Formula; Symmetry; Case; Functional; Result
Sc4In3N7; R3m; -; HSE12s; "theoretical Eg (direct) 2.622 eV; mh* (harmonic average over directions) 0.414 m_e"
Fr2LiScBr2Cl4; I4/mmm; -; r2SCAN; theoretical Eg (direct) 3.835 eV
Na2MgSnSe4; I-4; at p = 1.5 GPa; AM05; theoretical Eg (direct) 1.669 eV
ordered Sc0.75In0.25N; Pmmm; (010) biaxial strain, ε = -1.2%; HSE06; theoretical Eg (direct) 1.842 eV